Within RPA@PBEsol, the V-Cr-Fe compound V2CrFe (space group C2) (remark: doubtful: it includes the strain energy of another functional's geometry) is found to have an alloy formation enthalpy from the Imma parent compounds VCr and VFe of 6.372 meV/atom.